First-principles data

α-quartz SiO2 (P3221), Ga on Si's site next to Sn on Si's site, in its lowest form at each charge / DD-r²SCAN (remark: the pair may not be bound; not checked against measurements) / minimum principal component of the elastic dipole tensor, charge state -1, Fermi level at the valence band maximum (positive for expansion) 1.1 eV / median eigenvalue of P_ij for q = -1 and E_F = E_v (positive = lattice expansion) 4.7 eV / P_max(q = -1, E_F = E_VBM), largest eigenvalue of the elastic dipole tensor (positive = expansion) 10.1 eV
wurtzite AlN (P63mc), Ca on Al's site next to a vacancy of N, in its lowest form at each charge / HSE (remark: not checked against measurements) / minimum principal component of the elastic dipole tensor, charge state +1, Fermi level at the valence band maximum (positive for expansion) 12.7 eV / median eigenvalue of P_ij for q = +1 and E_F = E_v (positive = lattice expansion) 15.0 eV / P_max(q = +1, E_F = E_VBM), largest eigenvalue of the elastic dipole tensor (positive = expansion) 16.6 eV
monoclinic ZrO2 (P2_1/c), Ca–vacancy defect pair (Ca_Zr–V_O), lowest-energy configuration for each charge state / r²SCAN (remark: not checked against measurements) / minimum principal component of the elastic dipole tensor, charge state -2, Fermi level at the valence band maximum (positive for expansion) 5.1 eV / median eigenvalue of P_ij for q = -2 and E_F = E_v (positive = lattice expansion) 5.9 eV / P_max(q = -2, E_F = E_VBM), largest eigenvalue of the elastic dipole tensor (positive = expansion) 14.1 eV
4H-SiC (P63mc), B on C's site next to Si on C's site, in its lowest form at each charge / HSE (remark: not checked against measurements) / lowest eigenvalue of the elastic dipole tensor in charge state 0 (positive for lattice expansion) 17.1 eV / median of the three elastic dipole tensor eigenvalues for the defect with charge 0 (positive when the crystal tends to expand) 32.5 eV / elastic dipole tensor, max. principal value (q = 0, > 0 for expansion) 33.3 eV
GaN, Sc–Be defect pair (Sc_Ga–Be_i), lowest-energy configuration for each charge state / r²SCAN (remark: not checked against measurements) / minimum principal component of the elastic dipole tensor, charge state +2, Fermi level at the valence band maximum (positive for expansion) 12.8 eV / median eigenvalue of P_ij for q = +2 and E_F = E_v (positive = lattice expansion) 15.8 eV / P_max(q = +2, E_F = E_VBM), largest eigenvalue of the elastic dipole tensor (positive = expansion) 18.9 eV
m-HfO2, Ba–F defect pair (Ba_Hf–F_O), lowest-energy configuration for each charge state / HSE (remark: not checked against measurements) / minimum principal component of the elastic dipole tensor, charge state -3, Fermi level at the valence band maximum (positive for expansion) 20.0 eV / median eigenvalue of P_ij for q = -3 and E_F = E_v (positive = lattice expansion) 25.9 eV / P_max(q = -3, E_F = E_VBM), largest eigenvalue of the elastic dipole tensor (positive = expansion) 34.1 eV
Si, B–Pt defect pair (B_Si–Pt_Si), lowest-energy configuration for each charge state / r²SCAN / lowest eigenvalue of the elastic dipole tensor in charge state 0 (positive for lattice expansion) -14.7 eV / median of the three elastic dipole tensor eigenvalues for the defect with charge 0 (positive when the crystal tends to expand) -14.7 eV / elastic dipole tensor, max. principal value (q = 0, > 0 for expansion) -7.2 eV
theta-Al2O3 (C2/m), interstitial Ca, in the lowest form on its migration path / HSE (remark: not checked against measurements) / minimum principal component of the elastic dipole tensor, charge state +2, Fermi level at the valence band maximum (positive for expansion) 15.5 eV / median eigenvalue of P_ij for q = +2 and E_F = E_v (positive = lattice expansion) 19.6 eV / P_max(q = +2, E_F = E_VBM), largest eigenvalue of the elastic dipole tensor (positive = expansion) 39.6 eV
HfZrO4 (Pc), C–Mg defect pair (C_O–Mg_Hf), alloy with ordered site occupancies, energetically preferred defect structure taken separately for each charge / HSE (remark: not checked against measurements) / minimum principal component of the elastic dipole tensor, charge state +2, Fermi level at the valence band maximum (positive for expansion) -0.3 eV / median eigenvalue of P_ij for q = +2 and E_F = E_v (positive = lattice expansion) 6.6 eV / P_max(q = +2, E_F = E_VBM), largest eigenvalue of the elastic dipole tensor (positive = expansion) 11.8 eV
beta-Ga2O3 (C2/m), Fe on Ga's site next to Zn on Ga's site, in its lowest form at each charge / HSE (remark: the spin is unsure; the supercell may bias an open shell's anisotropy; not checked against measurements) / minimum principal component of the elastic dipole tensor, charge state +1, Fermi level at the valence band maximum (positive for expansion) -2.3 eV / median eigenvalue of P_ij for q = +1 and E_F = E_v (positive = lattice expansion) -1.0 eV / P_max(q = +1, E_F = E_VBM), largest eigenvalue of the elastic dipole tensor (positive = expansion) 1.1 eV